Calculated properties

Compound	System	Functional	Remark	Initial-state Zn 1s binding-energy shift (relative to its element's mean in the defect-free film) [eV]	Initial-state Zn 1s binding-energy shift (relative to the same atom without the defect) [eV]
non-crystalline Ga-Zn oxide of metal composition Ga:Zn = 1:2	Zn atom (bonded to 4 O; 3.53 Å from the defect) at an O vacancy holding one H (charge +1; as H on metal; the missing O was bonded to 1 Ga and 2 Zn; nearest metals Ga at 1.8 Å, Zn at 1.9 Å, Zn at 2.6 Å, Zn at 3.4 Å and Ga at 3.4 Å)	DFT (r2SCAN)	not checked against measurements; a learned potential made the glass; without the cell's charged background, about 0.2 eV higher per unit of positive charge; with the core hole its sign may differ	0.08	0.06
amorphous In-Zn oxide (In:Zn = 1:1)	Zn atom (bonded to 4 O; 3.51 Å from the defect) at an O vacancy holding one H (charge +1; as H on metal; the missing O was bonded to 1 In and 2 Zn; nearest metals Zn at 1.8 Å, In at 2.1 Å, Zn at 2.4 Å, Zn at 3.4 Å and Zn at 3.5 Å)	DFT (r2SCAN)	not checked against measurements; a learned potential made the glass; the structure isn't a minimum in HSE06; without the cell's charged background, about 0.2 eV higher per unit of positive charge; with the core hole its sign may differ	0.41	0.09
non-crystalline In-Zn oxide of metal composition In:Zn = 1:5	Zn atom (bonded to 4 O; 3.05 Å from the defect) at interstitial H (charge -1; as a hydroxyl; nearest metals Zn at 2.4 Å, Zn at 2.5 Å, Zn at 2.7 Å, Zn at 2.8 Å and In at 2.8 Å)	DFT (r2SCAN)	not checked against measurements; a learned potential made the glass; it may ionize in a larger cell; metals trap two of the electrons, and in HSE06 such forms are almost never as stable as charge +1; includes a lasting rearrangement of the glass; without the cell's charged background, about 0.2 eV higher per unit of positive charge; with the core hole its sign may differ	-0.11	0.01
amorphous oxide with a metal composition of In:Ga:Zn = 1:2:1	Zn atom (bonded to 4 O; 3.93 Å from the defect) at an O vacancy holding one H (charge -1; as H on metal; the missing O was bonded to 2 In and 1 Ga; nearest metals Zn at 1.6 Å, Ga at 1.7 Å, In at 2.3 Å, In at 2.5 Å and In at 3.7 Å)	DFT (r2SCAN)	not checked against measurements; a learned potential made the glass; metals trap two of the electrons, and in HSE06 such forms are almost never as stable as charge +1; without the cell's charged background, about 0.2 eV higher per unit of positive charge; with the core hole its sign may differ	-0.18	-0.01
amorphous In-Ga-Zn oxide (In:Ga:Zn = 1:1:4)	Zn atom (bonded to 4 O; to 5 O without the defect; 2.54 Å from the defect) at interstitial H (charge +1; as a hydroxyl; nearest metals Zn at 2.3 Å, Ga at 2.4 Å, Zn at 2.5 Å, Ga at 2.6 Å and Zn at 3.1 Å)	DFT (r2SCAN)	not checked against measurements; a learned potential made the glass; includes a lasting rearrangement of the glass; without the cell's charged background, about 0.2 eV higher per unit of positive charge; with the core hole its sign may differ	0.27	0.16
non-crystalline Ga-Zn oxide of metal composition Ga:Zn = 1:1	Zn atom (bonded to 4 O; 3.67 Å from the defect) at an O vacancy with one H 2.2 Å away (charge -1; as H on metal; the missing O was bonded to 1 Ga and 3 Zn; the metals nearest to the vacant site are Ga at 1.5 Å, Zn at 1.7 Å, Zn at 1.8 Å, Zn at 2.0 Å and Ga at 3.3 Å)	DFT (r2SCAN)	not checked against measurements; a learned potential made the glass; metals trap two of the electrons; without the cell's charged background, about 0.2 eV higher per unit of positive charge; with the core hole its sign may differ	-0.16	0.03
amorphous oxide with a metal composition of In:Ga:Zn = 2:1:3	Zn atom (bonded to 4 O; 3.14 Å from the defect) at an O vacancy holding two H (charge 0; as two H on metals; the missing O was bonded to 3 In and 1 Zn; nearest metals In at 2.0 Å, Zn at 2.3 Å, In at 2.5 Å, In at 2.5 Å and Zn at 2.6 Å)	DFT (r2SCAN)	not checked against measurements; a learned potential made the glass; with the core hole its sign may differ	0.52	-0.07
amorphous In-Zn oxide (In:Zn = 1:3)	Zn atom (bonded to 4 O; 2.12 Å from the defect) at an O vacancy (charge 0; the missing O was bonded to 4 Zn; nearest metals Zn at 1.6 Å, Zn at 1.8 Å, Zn at 1.9 Å, Zn at 2.1 Å and Zn at 3.5 Å)	DFT (r2SCAN)	not checked against measurements; a learned potential made the glass; with the core hole its sign may differ	0.49	0.66
amorphous InGaZnO4	Zn atom (bonded to 3 O; to 4 O without the defect; 2.40 Å from the defect) at an O vacancy (charge +2; the missing O was bonded to 4 Zn; nearest metals Zn at 2.3 Å, Zn at 2.4 Å, Zn at 2.4 Å, Zn at 3.3 Å and Zn at 3.4 Å)	DFT (r2SCAN)	not checked against measurements; a learned potential made the glass; without the cell's charged background, about 0.2 eV higher per unit of positive charge; with the core hole its sign may differ	0.54	0.90